With r2SCAN, we obtain for the (001) orthorhombic Pb5S4Te surface (Immm) (10.6-Å-thick slab) an electron affinity (EA) of 4.4 eV.
Calculations on a neutral Se vacancy (V(Se)) (site 3 of 3) in a sheet of In3GaSe3S (32 atoms/cell) with TM (remark: doubtful) yield an electron affinity (EA) of 4.3 eV.